DFT results

CCHCHCCCHC* on Ir(211)
functional: r2SCAN+rVV10//rev-vdW-DF2
remark: the same calculation in rev-vdW-DF2 missed its lab check
formation energy (against CH4(g) and H2(g)): 8.17 eV

Al(iPr-amd)Cl₂* on the mixed Al/Ni termination of NiAl(110), iPr-amd: N,N'-diisopropylacetamidinate
functional: r2SCAN+rVV10//rev-vdW-DF2
remark: the same calculation in rev-vdW-DF2 missed its lab check
adsorption energy (negative if bound): -1.24 eV
formation energy (against Al(s), CH4(g), NH3(g), HCl(g) and H2(g)): 2.52 eV

unsupported 8-cation-layer ZrO₂ (101) slab cleaved from the centrosymmetric orthorhombic Pbcn phase, indexed with a = 5.0 Å, b = 5.6 Å, c = 5.2 Å, no adsorbates
functional: one-shot HSE06 on r2SCAN+rVV10 orbitals and geometries
remark: not checked against measurements; the Pbcn crystal isn't quite a minimum; the film left that phase as it relaxed, and what it became depends on the search; the k-mesh can miss a band edge
ionisation energy (mean of both faces): 7.38 eV
electron affinity (mean of both faces): 1.85 eV
calculated band gap (counting any surface states): 5.54 eV

ZB GaAs, Ge_Ga defect, defects of charge +1 at 1×10²⁰ cm⁻³, 300 K, single-mode relaxation time approximation, no scattering by free electrons or holes
functional: HSE06 (partly with r2SCAN force constants) + T-matrix and Boltzmann transport
remark: the same calculation in r2SCAN missed its lab check on dopants that give free carriers; the defect's scattering is probably a little low
phonon frequency (below which 50% of the heat is carried): 1.8 THz
phonon mean free path (below which 50% of the heat is carried): 220 nm

freestanding (110)-oriented Hf₀.₅Zr₀.₅O₂ thin film 8 cation layers thick, cut from the ferroelectric orthorhombic Pca2_1 phase, peroxide-forming O adatoms at a coverage of 3 per 37 Å² on each side, polar axis along [001], Hf and Zr on alternating planes
functional: r2SCAN+rVV10
remark: not checked against measurements
effective coordination number in cation layer 7 (counted from the face with the higher vacuum level): 6.7
effective coordination number in cation layer 8 (counted from the face with the higher vacuum level): 6.9

amorphous In-Ga-Zn oxide (In:Ga:Zn = 1:1:2), Zn atom (bonded to 4 O; 3.62 Å from the defect) at an O vacancy holding one H (charge +1; as H on metal; the missing O was bonded to 2 Ga and 1 Zn; nearest metals Ga at 1.8 Å, Ga at 2.1 Å, Ga at 3.2 Å, Zn at 3.4 Å and Zn at 3.4 Å)
functional: LAK on r2SCAN geometries
remark: such values missed their lab check; a learned potential made the glass; includes a lasting rearrangement of the glass
quadrupole coupling C_Q of ⁶⁷Zn: -15.5 MHz

electron-impact ion-pair formation from gas-phase HCO giving CH⁺ and O⁻
functional: ωB97M-V//ωB97X-D3(BJ)
remark: not checked against measurements
thermochemical threshold energy at 0 K: 17.48 eV

(100)-oriented Cu₂O carrying 5.6 OH/nm² in bridge sites (simulating copper's native oxide) relative to an amorphous SiO₂ substrate carrying 4.1 OH/nm², initial uptake of tetraisopropoxohafnium with no inhibitor, at 10 Pa precursor
functional: transition-state theory on r2SCAN+rVV10 (no better than guessing on published processes)
remark: this method missed its lab check on sticking probabilities; first steps on ideal surfaces, not a film's selectivity; one patch of a glass that a learned potential made; the slab has a lower form; this approach missed its lab check on selectivity
log10 of the uptake rate on oxidised Cu over that on SiO2 (150 °C): 0.0
log10 of the uptake rate on oxidised Cu over that on SiO2 (250 °C): 0.0
log10 of the uptake rate on oxidised Cu over that on SiO2 (350 °C): 0.0